SCAN+rVV10 gives a substitutional sulfur impurity at the selenium site in a sheet of MgPSe₃ (1 of 24 replaced) a valence band maximum below the vacuum level of 6.29 eV.
LDA gives a neutral iron vacancy in monoclinic FeRuTe₄ (space group #10) (pure-element reservoirs, 24-atom supercell) (remark: doubtful: it includes the strain energy of another functional's geometry) a formation energy of 1.14 eV.
r2SCAN+D4 gives a neutral antimony-on-tellurium antisite defect in rhombohedral Sb₄Te₂S (space group #166) (pure-element reservoirs, 28-atom supercell) (remark: doubtful: it includes the strain energy of another functional's geometry) a formation energy of 0.36 eV.
PET-OMAD-S (machine-learned potential) predicts that Ga2AlAsSe3 (space group Cm) has an enthalpy of formation of -0.55 eV/atom.
PET-MAD-S 1.6 (machine-learned potential) gives tetragonal Ag₆Rh₂Sc₇Mg (space group #107) a V/N of 18.8 Å^3/atom.
MS-PBEl gives a neutral tantalum-on-molybdenum antisite defect (next to 4 Mo and 4 Ta) in rhombohedral Mo₃Ta₂ (space group #166) (supercell size: 35 atoms, chemical potential limit: Ta-rich) (remark: doubtful: it includes the strain energy of another functional's geometry) a formation energy of -0.30 eV.
r2SCAN+SOC predicts that a neutral Mo-on-W antisite (next to 4 Mo and 4 W) in W3Mo (space group Fm-3m) (32-atom cell, Mo-rich) (remark: doubtful: it includes the strain energy of another functional's geometry) has a formation energy of 0.04 eV.
PBEsol gives monoclinic ordered Zn₀.₂Cd₀.₂Hg₀.₆S₀.₄Te₀.₆ (space group #6) an enthalpy of formation of -0.27 eV/atom.
PBEsol predicts that a substitutional phosphorus impurity at the oxygen site in cubic TaFeSr₂O₆ (space group #225) (1 of 24 replaced) (remark: not the ground state; doubtful: the moment doesn't fit the electron count, so bands are partly filled on this k-mesh) has an average DOS within approximately ±0.4 eV of the Fermi level of 0.184 states/eV per atom, a near-E_F spin polarization of -30.38 %, a total spin moment m_s of the cell of 18.67 Bohr magnetons and a largest on-site spin moment of 3.837 Bohr magnetons.
HSE06+D3(BJ) gives a neutral sulfur vacancy (next to 1 Mo and 2 Ta) in orthorhombic MoTaS₂Se₂ (space group #26) (pure-element reservoirs, 24-atom supercell) (remark: doubtful: it includes the strain energy of another functional's geometry) a formation energy of 3.76 eV.
optB88-vdW gives a (110) slab of tetragonal RhIr₄ (space group #87) (4.3 Å slab) an E_vac − E_F of 5.29 eV.
SevenNet-0 (machine-learned potential) predicts that tetragonal palladium tetrafluoride (space group #109) has an enthalpy of formation of -1.11 eV/atom.